Computed values

Formula & Symmetry & System & Theory & Remark & Result \\
\hline
monoclinic zirconium dioxide & - & V_O-mediated Cl_O diffusion, path: the lowest for long-range travel within one plane, charge +3 & PBEsol & not checked against measurements & migration energy barrier 1.69 eV \\
TiB2 (titanium diboride) & P6/mmm, no. 191 & vacancy-mediated migration of Ag, on the Ti sublattice, in a pair with one Ti vacancy & optB86b-vdW on r2SCAN geometries & not checked against measurements; activation energies built on it missed their lab check & migration barrier within the (001) plane 5.15 eV; Em (3D), upper bound 8.69 eV; maximum saddle-point energy of the dopant-moving jumps, with the lowest dopant–vacancy pair as zero 1.17 eV \\